Simulation summary

Formula	Space group	Method	Result
NbPd₃	P6₃/mmc, no. 194	DFT (r2SCAN)	average volume of niobium atoms by Bader partitioning 12.8 Å³; average volume of palladium atoms by Bader partitioning 16.1 Å³
Ag₂AlAu₄	Cmmm, no. 65	DFT (r2SCAN)	average volume of silver atoms by Bader partitioning 17.9 Å³; average volume of gold atoms by Bader partitioning 20.0 Å³; average volume of aluminum atoms by Bader partitioning 5.9 Å³
Sn₃Y₄	I4̄3d, no. 220	DFT (r2SCAN)	average volume of yttrium atoms by Bader partitioning 18.2 Å³; average volume of tin atoms by Bader partitioning 42.7 Å³
Cr₂O₅P	C2/c, no. 15	r2SCAN+U	average volume of chromium atoms by Bader partitioning 9.3 Å³; average volume of phosphorus atoms by Bader partitioning 2.8 Å³; average volume of oxygen atoms by Bader partitioning 13.6 Å³
Ba2Zn2Si	C2/m	DFT (r2SCAN)	average volume of barium atoms by Bader partitioning 31.2 Å³; average volume of zinc atoms by Bader partitioning 29.4 Å³; average volume of silicon atoms by Bader partitioning 31.2 Å³
Au₃Ba₆O	Cmc2₁, no. 36	DFT (r2SCAN)	average volume of barium atoms by Bader partitioning 36.1 Å³; average volume of gold atoms by Bader partitioning 52.9 Å³; average volume of oxygen atoms by Bader partitioning 19.9 Å³
Cr₂O₁₃Ti₅	P1̄, no. 2	r2SCAN+U	average volume of chromium atoms by Bader partitioning 7.7 Å³; average volume of titanium atoms by Bader partitioning 6.8 Å³; average volume of oxygen atoms by Bader partitioning 12.1 Å³
AtLaO₆Rb₂	R3̄m, no. 166	DFT (r2SCAN)	average volume of rubidium atoms by Bader partitioning 26.8 Å³; average volume of lanthanum atoms by Bader partitioning 19.6 Å³; average volume of astatine atoms by Bader partitioning 11.3 Å³; average volume of oxygen atoms by Bader partitioning 17.5 Å³